Crystal & Symmetry & Method & Result & expt. \\
\hline
RhLiK$_2$F$_6$ & Fm$\bar{3}$m & r2SCAN & magnetic moment per atom 0.0 μB per atom & - \\
MgAg$_2$GeS$_4$ & I$\bar{4}$2m & DD-RSH-CAM with spin-orbit coupling & offset of the lowest direct gap above the band gap calculated with DD-RSH-CAM 0.00 eV & - \\
Na2W2O7 & C2/m & PBE & formation enthalpy -2.2 eV per atom & Na2W2O7 (Cmce): formation enthalpy = -2401 kJ/mol \\
LuYbKF$_6$ & P$\bar{6}$ & r2SCAN & density 7.12 g cm⁻³; signed distance to the hull of all other phases (positive above) 26 meV atom⁻¹; atomisation energy per atom 5.34 eV per atom & - \\